First-principles data

orthorhombic GeH₄ in P2₁2₁2₁ was studied in r²SCAN+rVV10, where its calculated band gap equals 6.36 eV.
tetragonal Cu₂MgSiS₄ in I4̄2m was studied in HSE06, where its calculated band gap equals 3.00 eV. As measured, Cu2MgSiS4 (orthorhombic, Pmn21) has a band gap of 3.2 eV.
monoclinic Si₂HCl₅ in P2₁/c was studied in HLE16, where its calculated band gap equals 5.76 eV.
Within PBEsol+SOC, tetragonal CdMnSc₂C in P4/mmm (cell parameters taken from Sc₂MnAuC) is found to have a calculated band gap of 0.00 eV.
Within AM05, CdZn4Se3Te2 in Cm is found to have a calculated band gap of 0.93 eV.
Within r²SCAN+rVV10, monoclinic SnAs in C2/m is found to have a calculated band gap of 0.24 eV.
Within SCAN0, triclinic AlBrI₂ in P1̄ (under an applied pressure of 4 GPa) is found to have a calculated band gap of 4.41 eV.
rhombohedral PtCoTi₂Si₂ in R3m (cell parameters taken from Ti₂CoNiSi₂) was studied in HISS, where its calculated band gap equals 0.00 eV.
IrO2 in P42/mnm (+1.12% shear strain between [100] and [001]) was studied in mBEEF, where its calculated band gap equals 0.00 eV. Experiment gives unstrained IrO2 (rutile, P42/mnm) a band gap of 0 eV (metallic, no gap).
Within B3PW91, rhombohedral Bi₂Se₃ (uniaxial [112̄0] strain of +1%) is found to have a calculated band gap of 1.26 eV. Experimentally, unstrained Bi2Se3 (tetradymite, R-3m) has a band gap of 0.27 eV (298 K).
Within PBEsol, rhombohedral Al₅GaInP₇ in R3m ((0001)-plane biaxial strain: +2%) is found to have a calculated band gap of 1.18 eV.
Within optB88-vdW, orthorhombic Ta₂O₅ in Cmmm (+1.8% shear deformation between [001] and [100]) is found to have a calculated band gap of 2.25 eV. Experiment gives unstrained Ta2O5 (phase not stated) a band gap of 4.0 eV.